DFT results

crystal	system	functional	remark	kinetic energy of the slab (at 362.4 fs) [eV]
bare Pt(111) surface	one impact of a neutral 6.8 eV Xe atom, incidence angle 45° from the surface normal, impact parameters 0.88 and 1.29 Å to two top-layer Pt atoms, slab at 0 K, depth measured from the topmost host atom, positive inward	r²SCAN molecular dynamics	one trajectory, not a mean	1.70